## HfNiBi (F-43m), (111) surface, slab: large
r²SCAN results
adsorption energy of H by r2SCAN: -0.866 eV

## GeSeS (P2₁/c, monoclinic)
r²SCAN results
bulk modulus: 12 GPa

## Cu₇Ag (Pmmm, orthorhombic), O interstitial (Oᵢ)
BEEF-vdW results
binding energy of one added O atom: 0.26 eV
volume that one added O atom takes up: 11.6 Å³
change of the cell's net moment with one O atom added: 0.00 μB

## pyrite-type CdSe₂
r2SCAN+rVV10 results
elongation of the equilibrium shape: 1
flatness of the equilibrium shape: 1
share of the equilibrium shape on its main form of face: 72 %
mean surface energy of the equilibrium shape: 0.446 J/m²
formation energy of a 5 nm particle: -0.375 eV per atom

## MgIn₂N₂ (R-3m, rhombohedral), Cu interstitial (Cuᵢ)
the study of a defect (r2SCAN, against HSE06's band edges) results
defect's formation energy in mid-gap, under the growth that favours it: 1.56 eV
interstitial's formation energy in mid-gap, from its element: 1.33 eV

## Ca₇ZnGe₁₆O₄₀ (P1, triclinic)
HSE06 results
energy of formation: -2.08 eV/atom

## TmAl (Cmcm)
r2SCAN+rVV10 results
energy of formation: -0.44 eV/atom

## pyrochlore lanthanum dititanate (Fd-3m, cubic)
r²SCAN results
energy of formation: -3.58 eV/atom

## TbAgTe2 (P-421m)
rev-vdW-DF2 results
density: 7.44 g/cm³
energy above competing phases: 20 meV/atom

## HfTiN (Cmmm)
r²SCAN results
bulk modulus: 208 GPa

## Mo₃Zn₂N (P4₁32, cubic)
revTPSS results
density: 9.35 g/cm³
states at Fermi level: 0.54 per eV per atom

## In2TeSe4 (I4/m), C on Se's site
r2SCAN+rVV10, against HSE06's band edges results
defect's donor level, below the conduction-band bottom: 1.54 eV
defect's acceptor level, above the valence-band top: 1.02 eV
defect's deepest level, from the nearer band edge: 1.02 eV